First-principles data

Formula & Space group & Case & Method & Mean atomic volume [Å3/atom] \\
\hline
PbSe$_2$Te$_2$Zn$_3$ & Cm, no. 8 & +2.4% isotropic strain within the (010) plane & PBEsol & 28 \\
FeGa2Te4 & P-42m & at 6 GPa & MACE-MPA-0 (machine-learned potential) & 27 \\